Within DD-r2SCANH, tetragonal Cs₂GaCl₅ in I4mm (in the unit cell of Cs₂InCl₅) is found to have a calculated electronic band gap of 7.31 eV. monoclinic SrZnPtO₄ in P2/m was studied in r2SCAN, where its mean high-frequency relative permittivity equals 4.444 and its n∞ (orientational average) equals 2.108.